Computed values

In3Al3N5P (P3m1), +1.5% biaxial strain in the (0001) plane, other dimensions held
functional: PET-MAD-S 1.6 (machine-learned potential)
energy relative to the unstrained cell: 6.296 meV/atom
mean in-plane stress, positive in tension: 4.495 GPa

monoclinic Cu2InAlO4 (C2/m), biaxial ε∥ = +0.5%, (010) plane
functional: PBEsol
energy relative to the unstrained cell: 0.579 meV/atom
mean in-plane stress, positive in tension: 1.786 GPa

rock salt AgCl (Fm-3m), +3% biaxial strain parallel to (110), zero out-of-plane strain
functional: vdW-DF
energy relative to the unstrained cell: 9.188 meV/atom
mean in-plane stress, positive in tension: 1.869 GPa

orthorhombic ZrPtSi2 (Pmn2_1), +2.4% biaxial strain parallel to (001), zero out-of-plane strain
functional: MACE-MPA-0 (machine-learned potential)
energy relative to the unstrained cell: 18.45 meV/atom
mean in-plane stress, positive in tension: 7.259 GPa

monoclinic Sn3GeO8 (P2), +1% [010] uniaxial strain
functional: MACE-MPA-0 (machine-learned potential)
energy relative to the unstrained cell: 0.702 meV/atom
uniaxial stress, positive in tension: 1.940 GPa

rhombohedral MgSnO3 (R32), uniaxial [11-20] strain of +2.4%, laterally clamped
functional: LDA
energy relative to the unstrained cell: 5.640 meV/atom
uniaxial stress, positive in tension: 6.649 GPa

cubic Hg2Nb2O7 (Fd-3m), +1% biaxial strain parallel to (001), zero out-of-plane strain
functional: PBEsol
energy relative to the unstrained cell: 2.841 meV/atom
mean in-plane stress, positive in tension: 3.448 GPa

cubic BaSrTi2O6 (Fm-3m), uniaxial [110] strain of +1%, laterally clamped
functional: r2SCAN
energy relative to the unstrained cell: 1.147 meV/atom
uniaxial stress, positive in tension: 3.384 GPa

Hf2TiS3Se3 (Cm), +1.5% biaxial strain in the (001) plane
functional: rev-vdW-DF2
energy relative to the unstrained cell: 4.392 meV/atom
mean in-plane stress, positive in tension: 2.155 GPa

trigonal SiGe3 (P3m1), biaxial ε∥ = +1%, (0001) plane
functional: GFN1-xTB (tight binding)
energy relative to the unstrained cell: 2.251 meV/atom
mean in-plane stress, positive in tension: 1.494 GPa

SrPdO2 (P4/mmm), +2% biaxial strain in the (100) plane, other dimensions held
functional: PET-MAD-S 1.6 (machine-learned potential)
energy relative to the unstrained cell: 9.248 meV/atom
mean in-plane stress, positive in tension: 4.939 GPa

Y3BiO4Se2 (Amm2), +1% biaxial strain in the (010) plane, other dimensions held
functional: r2SCAN
energy relative to the unstrained cell: 1.948 meV/atom
mean in-plane stress, positive in tension: 1.956 GPa